DFT results

Crystal & System & Functional & Remark & in-plane IR intensity per cell (x + y) [km/mol] \\
\hline
Q³ α-cristobalite SiO$_{2}$(101) surface (4.9 SiOH nm⁻²) & band of the bend of OH bonded to In and Si (one mode per cell) at the reacting site before the step In-O-H* + HfCl4 → In-O-HfCl3* + HCl (earlier: InMe3 binds at O-H and loses Me as CH4, then H2O replaces the grafted group's Me with OH, releasing CH4 (twice)), 1.6 nm² cell & DFT (PBEsol) & not checked against measurements; rough, from few k-points & 120 \\